Computed values

Compound & Space group & Case & Method & Remark & Result & observed \\
\hline
rhombohedral ScY$_{2}$InO$_{6}$ & R3 & - & PBEsol & doubtful & harmonic mean of the directional hole effective masses 2.357 m_e & - \\
monoclinic WMo$_{3}$S$_{4}$Te$_{4}$ & Pm & -3% biaxial strain in the (001) plane & PBE & - & harmonic mean of the directional hole effective masses 2.780 m_e & - \\
rhombohedral Cd$_{2}$Zn$_{3}$S$_{5}$ & R3m & +1.2% biaxial strain in the (0001) plane & PBEsol & - & harmonic mean of the directional hole effective masses 0.392 m_e; energy relative to the unstrained structure 2.027 meV/atom; ⟨σ$_{∥}$⟩ (tension positive) 1.397 GPa & - \\
orthorhombic SnGe$_{2}$O$_{6}$ & C222 & on the lattice of SnSi2O6 & LDA & doubtful & harmonic mean of the directional hole effective masses 3.354 m_e & - \\
orthorhombic scandium tantalate (ScTaO$_{4}$) & Pnc2 & - & PBEsol & - & harmonic mean of the directional hole effective masses 2.510 m_e; Voigt–Reuss–Hill shear modulus 74.50 GPa; Hill Young's modulus E$_{H}$ 196.6 GPa & - \\
rhombohedral GaAl$_{2}$B$_{2}$N$_{5}$ & R3m & on the lattice of InAl2B2N5 & LDA & - & harmonic mean of the directional hole effective masses 0.683 m_e & - \\
rhombohedral TiSi$_{6}$C$_{7}$ & R3m & +1.5% uniaxial strain along [0001], other dimensions held & GFN1-xTB (tight binding) & - & harmonic mean of the directional hole effective masses 1.242 m_e; energy relative to the unstrained structure 2.897 meV/atom; uniaxial stress σ (positive in tension) 5.428 GPa & - \\
Ge2ZrSiO6 & Amm2 & - & PBEsol & - & harmonic mean of the directional hole effective masses 0.847 m_e & - \\
orthorhombic hafnium orthosilicate (HfSiO$_{4}$) & Fmmm & -0.8% uniaxial strain along [010] & PBEsol & doubtful & harmonic mean of the directional hole effective masses 1.786 m_e & - \\
wurtzite AlSb & P63mc & - & PBE & - & harmonic mean of the directional hole effective masses 0.194 m_e & AlSb (F-43m): hole mass 0.4 m_e (mean value) \\
monoclinic Hf$_{5}$S$_{6}$Se$_{4}$ & Cm & -3% biaxial strain in the (001) plane, other dimensions held & rev-vdW-DF2 & doubtful: the gap is so narrow that the bands may be inverted & harmonic mean of the directional hole effective masses 0.262 m_e & - \\
argutite (germania) & - & -1% biaxial strain in the (100) plane & r2SCAN & - & harmonic mean of the directional hole effective masses 1.326 m_e; energy relative to the unstrained structure 2.722 meV/atom; ⟨σ$_{∥}$⟩ (tension positive) -4.337 GPa & - \\